Simulation summary

Crystal & Space group & System & Method & Calculated bandgap energy [eV] \\
\hline
AuBr3 (gold tribromide) & P-1 & at 3 GPa & LDA & 0.00 \\